Computed values

We ran PBEsol ΔSCF on r²SCAN+rVV10 geometries on a surface Ir atom (bonded to 9 Ir, and to F of the adsorbate; level with the adsorbate-free surface's top heavy atom; one of 2 alike) beside the adsorbed product of the step WF5* → WF4* + F* (earlier: WF6 dissociates at its bond to F) on uncovered (111) face of iridium (surface coverage 0.98 nm⁻²) (remark: its lab check passed, but had no case like this; the product may have lower forms) and found that its core-level Ir 4f7/2 binding energy (from the Fermi level, calibrated to one measured line) is 60.93 eV and its core-level Ir 4f7/2 binding-energy shift (relative to the substrate's own line) is 0.13 eV.